First-principles data

Compound  Space group  System  Functional  Density of states within about 0.4 eV of the Fermi level [states/eV per atom]
YNiPtB2C  #67  1:1 superlattice  LDA  0.379